## Cu6Al (R-3)
r2SCAN results
interband part of Im ε(ω) at a photon energy of 0.5 eV: 67
interband part of Im ε(ω) at a photon energy of 0.75 eV: 28
interband part of Im ε(ω) at a photon energy of 1 eV: 15
interband part of Im ε(ω) at a photon energy of 1.25 eV: 9.0
interband part of Im ε(ω) at a photon energy of 1.5 eV: 5.7
interband part of Im ε(ω) at a photon energy of 2 eV: 5.1

## V₄Cr₃Al intermetallic (P4/mmm)
r2SCAN results
interband part of Im ε(ω) at a photon energy of 3 eV: 31
interband part of Im ε(ω) at a photon energy of 5 eV: 8.1

## Y4Ni3Au (Pmm2)
r2SCAN results
interband part of Im ε(ω) at a photon energy of 0.5 eV: 50
interband part of Im ε(ω) at a photon energy of 0.75 eV: 44
interband part of Im ε(ω) at a photon energy of 1 eV: 33
interband part of Im ε(ω) at a photon energy of 1.25 eV: 30
interband part of Im ε(ω) at a photon energy of 1.5 eV: 24
interband part of Im ε(ω) at a photon energy of 2 eV: 18

## Pt3CuZn (C2/c)
r2SCAN results
interband part of Im ε(ω) at a photon energy of 0.5 eV: 69
interband part of Im ε(ω) at a photon energy of 0.75 eV: 53
interband part of Im ε(ω) at a photon energy of 1 eV: 40
interband part of Im ε(ω) at a photon energy of 1.25 eV: 31
interband part of Im ε(ω) at a photon energy of 1.5 eV: 27
interband part of Im ε(ω) at a photon energy of 2 eV: 21